Calculations on TiZrSeO<sub>5</sub> (No. 6) with r2SCAN+D3(BJ) yield a unit-cell parameter a of 4.045 Å, a b of 3.148 Å, a lattice parameter c of 7.980 Å, a ρ of 4.893 g/cm3, a mean distance to the closest neighbouring atom of 1.875 Å and an average bond length from Ti to its 8 closest atoms of 2.091 Å.

Calculations on HfOsP (P31m) with MS2 yield an average DOS within approximately ±0.4 eV of the Fermi level of 0.450 states/eV per atom.

With TASK, we obtain for a silver atom occupying a tin lattice site (Ag<sub>Sn</sub>) in LN-type ZnSnO<sub>3</sub> (1-in-8 replacement) a net spin magnetization integrated over the cell of 0.999 μ_B and a highest spin magnetic moment among all atomic sites of 0.361 μ_B.

Calculations on a lead atom occupying an aluminum lattice site (Pb<sub>Al</sub>) (next to 5 Al, 4 Co and 1 Sc) in ScCo<sub>4</sub>Al<sub>8</sub> (No. 71) (1-in-16 replacement) with AM05 (remark: doubtful: it includes the strain energy of another functional's geometry) yield an energy of substitution of 1.8 eV.

Calculations on neutral platinum on the manganese site (Pt<sub>Mn</sub>) in MnPt<sub>2</sub>Cu<sub>5</sub> (No. 55) (32-atom supercell) with HISS yield an average DOS within approximately ±0.4 eV of the Fermi level of 0.203 states/eV per atom, a spin polarization near the Fermi level of -0.70 %, a net spin magnetization integrated over the cell of 4.696 μ_B and a highest spin magnetic moment among all atomic sites of 4.438 μ_B.

With DFT-LDA, we obtain for the (110) surface of TaNbWMo (P4mm) (11.3 Å film) (remark: doubtful: it includes the strain energy of another functional's geometry) an E<sub>surf</sub> of 3.1 J m⁻².

With HSE, we obtain for a neutral vacancy on the oxygen sublattice (V<sub>O</sub>) (site 2 of 4) in Cd<sub>2</sub>BiAsO<sub>6</sub> (No. 36) (40-atom supercell) a computed maximum bandgap in the neighbourhood of the Fermi energy of 3.243 eV and a computed E<sub>gap</sub> (HOMO-LUMO) of 3.243 eV.

With M05, we obtain for ScAlAs<sub>2</sub>S<sub>8</sub> (No. 81) a computed band gap of 3.4 eV.

With GGA-PBEsol, we obtain for a slab cut parallel to the (110) plane of Ta<sub>5</sub>Mo<sub>4</sub>Co (~9 Å thick, outermost Co replaced by Ni) a mean distance to the closest neighbouring atom of 2.653 Å, an out-of-plane distance between the outermost atoms of 6.760 Å and a nearest-neighbor distance between a substituted site and the rest of the film of 2.521 Å.

Calculations on the (110) facet of Mn<sub>2</sub>GaGe (No. 107) (d<sub>slab</sub> = 7.7 Å) with HSE yield a magnetization M of 1.9 μB per atom.

Calculations on a germanium atom occupying a phosphorus lattice site (Ge<sub>P</sub>) in ferroelectric KH<sub>2</sub>PO<sub>4</sub> (1-in-4 replacement) with r²SCAN yield a net spin magnetization integrated over the cell of 1 μ_B and a highest spin magnetic moment among all atomic sites of 0.377 μ_B.

With r²SCAN, we obtain for the (101) surface of Ti2Ag (I4/mmm) (11.3 Å film) an E<sub>surf</sub> of 2.0 J m⁻².

With HSE, we obtain for the (0001) surface of Sc3Zr (P63/mmc) (5.1 Å film) an average DOS within approximately ±0.2 eV of the Fermi level of 1.232 states/eV per atom.

With GGA-PBEsol, we obtain for the (11-20) facet of Rh<sub>4</sub>Co (No. 166) (d<sub>slab</sub> = 7.9 Å) an E<sub>surf</sub> of 2.8 J m⁻².

Calculations on Sc<sub>3</sub>Pd<sub>2</sub>In<sub>4</sub> (No. 143) with HSE12s yield an average DOS within approximately ±0.4 eV of the Fermi level of 0.310 states/eV per atom.

Calculations on Si substituting for Ge (next to 5 Ge, 2 Mo and 3 Ti) in TiMo2Ge6 (C222) (1 in 24) with GGA-PBEsol yield an energy of substitution of -0.3 eV.